Computed values

With r²SCAN, we obtain for monoclinic Mg3In4Sn in C2/m, no. 12 an In 5s projected DOS at the Fermi level (states/eV per In atom) of 0.10, an In 5p projected DOS at the Fermi level (states/eV per In atom) of 0.49, a Sn 5s projected DOS at the Fermi level (states/eV per Sn atom) of 0.070 and a Sn 5p projected DOS at the Fermi level (states/eV per Sn atom) of 0.59.

Calculations on rhombohedral Ni3Rh2 in R-3m, no. 166 with r²SCAN yield a Ni 3d projected DOS at the Fermi level (states/eV per Ni atom) of 0.96 and a Rh 4d projected DOS at the Fermi level (states/eV per Rh atom) of 0.78.

With r²SCAN, we obtain for tetragonal VMn5Ga2 in I4/mmm, no. 139 a V 3d projected DOS at the Fermi level (states/eV per V atom) of 0.42, a Mn 3d projected DOS at the Fermi level (states/eV per Mn atom) of 0.48, a Ga 4s projected DOS at the Fermi level (states/eV per Ga atom) of 0.053 and a Ga 4p projected DOS at the Fermi level (states/eV per Ga atom) of 0.22.

Calculations on orthorhombic TaRu in Pmma, no. 51 with r²SCAN yield a Ta 5d projected DOS at the Fermi level (states/eV per Ta atom) of 0.51 and a Ru 4d projected DOS at the Fermi level (states/eV per Ru atom) of 0.28.